tetragonal ordered Cd0.5Zn0.5Cl2 (I-4, No. 82) | DFT-PBEsol | B0 9 GPa
La3AlO6 (P3m1) | DFT-PBE (remark: doubtful) | hole conductivity effective mass (directional harmonic mean) 5.284 mₑ
PbCdS2 (Cm) | HSE06@PBE | theoretical energy gap 1.85 eV
Ge2SnTiO6 (Amm2) | PW91 (remark: doubtful: it includes the strain energy of another functional's geometry) | ΔEf -1.73 eV atom⁻¹